Simulation summary

Calculations on the uncharged aqueous species [FeF(OH)(H$_2$O)$_4$] (octahedral, quintet) with B3LYP-D4/C-PCM with 12 explicit outer waters yield a Fe–F bond length (avg.) of 2.007 Å, a ⟨r(Fe–O$_{OH}$)⟩ of 2.042 Å, a mean bond length ⟨Fe–O$_w$⟩ of 2.255 Å, a number of hydrogen bonds donated to outer-sphere water molecules of 8 and a number of H-bonds accepted from outer-shell waters of 7. Calculations on the uncharged aqueous species [FeF$_3$(H$_2$O)$_3$] (octahedral, sextet) with B3LYP-D4/C-PCM with 12 explicit outer waters yield a Fe–F bond length (avg.) of 1.915 Å, a mean bond length ⟨Fe–O$_w$⟩ of 2.110 Å, a number of hydrogen bonds donated to outer-sphere water molecules of 6 and a number of H-bonds accepted from outer-shell waters of 5.